Calculated properties

| compound | symmetry | method | n (E ∥ b, λ = 589 nm) | n at 589 nm along the indicatrix axis 7° from the crystallographic c axis | refractive index nearly perpendicular to (100) at a wavelength of 589 nm |
|---|---|---|---|---|---|
| BaSn2F6 | C2/c | r2SCAN shifted to the HSE06 gap | 1.72 | 1.75 | 1.78 |